DFT results

| compound | symmetry | system | functional | result |
|---|---|---|---|---|
| Co2GeTe5 | P2/m | - | r2SCAN+rVV10 | density 7.11 g/cm3; energy relative to the most stable decomposition products 26 meV atom⁻¹; energy of cohesion 3.46 eV per atom; density of states at the Fermi energy 0.35 per eV per atom |
| VGaSi2 | C2 | - | DFT-r2SCAN | density 5.15 g/cm3; energy relative to the most stable decomposition products 46 meV atom⁻¹; energy of cohesion 4.51 eV per atom; density of states at the Fermi energy 0.43 per eV per atom |
| Ti5Fe2GeC5 | P4/mmm | - | DFT-PBEsol | density 5.92 g/cm3; energy relative to the most stable decomposition products 26 meV atom⁻¹; density of states at the Fermi energy 0.31 per eV per atom |
| FeZrF7 | Cmme | - | r2SCAN+U+rVV10 | density 4.26 g/cm3; energy relative to the most stable decomposition products 31 meV atom⁻¹ |
| Mo2SiO5 | R32 | - | DFT-r2SCAN | density 5.24 g/cm3; energy relative to the most stable decomposition products 40 meV atom⁻¹; energy of cohesion 6.05 eV per atom |
| Y3MnO6 | P4/mmm | - | r2SCAN+U | density 5.35 g/cm3; energy relative to the most stable decomposition products 206 meV atom⁻¹; density of states at the Fermi energy 0.14 per eV per atom |
| V2Ni3Si | P63/mmc | - | DFT-r2SCAN | density 7.26 g/cm3; energy relative to the most stable decomposition products -10 meV atom⁻¹; energy of cohesion 5.09 eV per atom; density of states at the Fermi energy 0.46 per eV per atom |
| La2ZnO4 | P2_1/c | spin polarization neglected | r2SCAN+rVV10 | density 6.38 g/cm3; energy of cohesion 6.16 eV per atom |
| Au2TaF3 | P1 | - | DFT-r2SCAN | density 10.98 g/cm3; energy relative to the most stable decomposition products 56 meV atom⁻¹; energy of cohesion 4.95 eV per atom; density of states at the Fermi energy 0.22 per eV per atom |
| LaYSiS5 | C2/c | - | r2SCAN+rVV10 | density 3.59 g/cm3; energy relative to the most stable decomposition products 41 meV atom⁻¹; energy of cohesion 5.43 eV per atom |
| La3ZrN4 | I41/acd | - | DFT-r2SCAN | density 7.08 g/cm3; energy relative to the most stable decomposition products 24 meV atom⁻¹; energy of cohesion 6.20 eV per atom; density of states at the Fermi energy 0.22 per eV per atom |
| Sr2ZnI6 | P-31m | - | DFT-r2SCAN | density 4.18 g/cm3; energy relative to the most stable decomposition products 81 meV atom⁻¹; energy of cohesion 2.86 eV per atom |